Compound & Symmetry & System & Theory & Remark & Result \\
\hline
alpha-SnO & P4/nmm, no. 129 & H_i-K_Sn associate, 0 charge state, slightly distorted from Cs to C1 symmetry & r²SCAN & the structure may be metastable in r2SCAN & H-O bond distance at the defect site 0.982 Å; total magnetic moment (spin contribution) 0 μB \\
monoclinic HfO2 & P21/c & La on Hf's site next to interstitial H, charge 0, C1 symmetry & PBEsol at r2SCAN's lattice & - & H-O bond distance at the defect site 0.997 Å; H···O distance from the defect H atom to the nearest acceptor it points toward 1.825 Å \\
anatase TiO2 & I4_1/amd, no. 141 & H_i-Y_Ti associate, 0 charge state, slightly distorted from Cs to C1 symmetry & r²SCAN & - & H-O bond distance at the defect site 0.972 Å; H···O distance from the defect H atom to the nearest acceptor it points toward 2.069 Å; total magnetic moment (spin contribution) 0 μB \\